Simulation summary

According to HSE06 with spin-orbit coupling where it matters, over all directions, chalcopyrite AlAgS2 [I-42d] has a mean electron effective mass of 0.25 electron masses.
At the r2SCAN+rVV10, without spin-orbit coupling, over all directions level, monoclinic MoYN3 [C2/c] shows a mean electron effective mass of 1.89 electron masses.
At the r2SCAN+rVV10, without spin-orbit coupling, over all directions level, monoclinic InMgAgTe3 [Cm] shows a mean electron effective mass of 0.14 electron masses.
According to HSE06 with spin-orbit coupling where it matters, over all directions, AgZn2InTe4 [I-4] (carriers: electrons) has a mean electron effective mass of 0.11 electron masses.
At the r²SCAN level, zircon-type VLuO4 shows a mean electron effective mass of 1.21 electron masses.
According to HSE06 with spin-orbit coupling where it matters, over all directions, ThZnAsN [R-3m] has a mean electron effective mass of 0.44 electron masses.
According to HSE06 with spin-orbit coupling where it matters, over all directions, β-In2CdSe4 [I-4] has a mean electron effective mass of 0.16 electron masses. Experimentally, In2CdSe4 (phase not stated) has an electron mass of 0.15 m_e.
According to HSE06 with spin-orbit coupling where it matters, over all directions, wolframite NbInO4 has a mean electron effective mass of 1.41 electron masses.
At the r2SCAN+rVV10, without spin-orbit coupling, over all directions level, cubic Sr3BaO4 [Pm-3m] shows a mean electron effective mass of 0.52 electron masses.
At the r2SCAN+rVV10, without spin-orbit coupling, over all directions level, orthorhombic TiBi2O5 [Cmc21] shows a mean electron effective mass of 0.65 electron masses.
According to r2SCAN, without spin-orbit coupling, over all directions, chalcopyrite GaAgTe2 has a mean electron effective mass of 0.09 electron masses.
According to r2SCAN, without spin-orbit coupling, over all directions, FeSi-type RuGe has a mean electron effective mass of 2.00 electron masses.